Computed values

TlHBr2, film, in (100) orientation,, about 7 Å thick (on the ordered crystal's own axes), with I for the outermost Br | BEEF-vdW | calculated smallest direct gap: 2.728 eV
(11-20)-oriented Ti4SnBiN2 surface (#187), 8.0 Å film | LDA | density of states within about 0.2 eV of the Fermi level: 0.676 states/eV per atom
YSc2Zn (#99), neutral Zn vacancy, 32-atom cell, from the pure elements | PET-OMAD-S (machine-learned potential) | formation energy: 1.3 eV
Ba5Ga5Sn (#187), Sn-site Pb, 1 in 4 | optPBE-vdW (remark: doubtful) | density of states within about 0.4 eV of the Fermi level: 0.425 states/eV per atom
MgRh3B (#38), neutral native B interstitial, 30-atom cell, from the pure elements | MACE-MPA-0 (machine-learned potential) | formation energy: -0.4 eV
MgIrZn2O6 (R3), neutral Li interstitial, 40-atom cell | PBEsol | density of states within about 0.4 eV of the Fermi level: 0.533 states/eV per atom
(001)-oriented monoclinic sodium hexafluoroscandate surface, 4.1 Å film | HSE06 | electron affinity: 1.0 eV
AuSn3Sb2 (#139), Sn-site Ge (next to 4 Au and 2 Sb), 1 in 15 | HSE06 | density of states within about 0.4 eV of the Fermi level: 0.389 states/eV per atom
Rb2AgTaS4 (#2) | DD-r2SCANH | calculated widest gap near the Fermi level: 4.642 eV | calculated gap between filled and empty levels: 4.642 eV
MnWIr6 (P-6m2) | PBEsol (remark: not the ground state) | formation energy: -0.2 eV per atom
TiVRuSn (F-43m), (110) surface, 6.7 Å film | PBEsol | magnetic moment: 0.6 μB per atom
LiScF4 (I41/a) | PBEsol | formation energy: -3.6 eV per atom
Sr2CaAu4Ga3 (#115), neutral native Ca interstitial, 30-atom cell | r2SCAN | largest shift of a host atom: 2.890 Å
RbIn4I5, film, in (100) orientation,, about 11 Å thick ({310} on the underlying cubic axes), with Au for the outermost In | PBEsol | ionization energy: 4.9 eV
CsHSe (P-1) | r2SCAN0 | calculated widest gap near the Fermi level: 4.713 eV | calculated gap between filled and empty levels: 4.713 eV
Bi2S2Te (#166), 2D sheet, 2 layers | HISS+SOC | electron affinity: 5.8 eV
Fr2ScAgCl6 (#225) | MS1 | formation energy: -1.9 eV per atom
K2Ag2GeSe4 (Fddd), (010) surface, 10.2 Å film | PBEsol | surface energy: 0.2 J/m²
(110)-oriented Ir4PtAl5 surface (#123), 4.1 Å film | r2SCAN | work function: 5.1 eV
HfTi2O (Cmmm), (100) surface, 9.2 Å film | r2SCAN+D3(BJ) | work function: 4.0 eV
(010)-oriented NbRh surface (#11), 9.1 Å film | PBEsol | work function: 4.6 eV
(110)-oriented Ba2SrZn surface (#99), 11.4 Å film | PBEsol | work function: 2.5 eV
TaPt2SSe5 (#8), neutral Ta vacancy, 36-atom cell | LDA | density of states within about 0.4 eV of the Fermi level: 0.251 states/eV per atom
(100)-oriented Y2MnAsO8 surface (#119), 10.6 Å film | LDA | largest spin moment on one atom: 1.675 μB